First-principles data

r²SCAN+rVV10 predicts that the reaction O-Zr(NEtMe)3* + H2O → O-Zr(NEtMe)2(OH)* + HNEtMe (co-reactant's ligand exchange; following O-H* + Zr(NEtMe)4 → O-Zr(NEtMe)3* + HNEtMe; the grafted Zr is bonded to one O and one OH of the surface) on OH-covered a-Ta$_{2}$O$_{5}$ with 4.7 OH nm⁻² (1.27 nm² cell) (remark: one patch of a glass that a learned potential made; other bonds change too) has a Zr-O bond length of the newly formed bond in the product of 2.03 angstrom and a H-O bond length of the newly formed bond in the product of 1.00 angstrom.